compound  functional  remark  result
gas-phase dissociation PtCp(OH)⁺ → PtCp + OH⁺  ωB97M-V//ωB97X-D3(BJ)  not checked against measurements  energy of dissociation at 0 K 9.47 eV
decomposition Ir(CH2CHCH2)3* → Ir(CH2CHCH2)2(CH2CHCH)* + H* over Si-terminated IrSi(011), indexed with b < a < c  harmonic transition-state theory on RPBE//rev-vdW-DF2  -  log10 k_fwd (s⁻¹) at 200 °C 2.0; log10 k_fwd (s⁻¹) at 300 °C 3.9; log10 k_fwd (s⁻¹) at 400 °C 5.3; log10(k_rev/s⁻¹) at 300 °C, per site at unit coverages -1.2; log10 of the reactive sticking probability at 300 °C -9.6